First-principles data

transition-state theory on r²SCAN+rVV10 (no better than guessing on published processes) run on clean Ru(0001) slab relative to AlN(0001) with NH₃ on one quarter of the topmost Al atoms and NH₂ on all the others, initial uptake of tricarbonyl(trimethylenemethane)ruthenium after the inhibitor aniline (100 Pa; a layer with a one-molecule gap in each cell wherever it stays), at 10 Pa precursor (remark: this method missed its lab check on sticking probabilities; first steps on ideal surfaces, not a film's selectivity; this approach missed its lab check on selectivity; uptake on AlN may be too low; uptake on Ru(0001) may be too high) finished: log10[uptake rate on Ru(0001) / uptake rate on AlN] at 150 °C = 19.8, log10[uptake rate on Ru(0001) / uptake rate on AlN] at 250 °C = 16.8, log10[uptake rate on Ru(0001) / uptake rate on AlN] at 350 °C = 14.6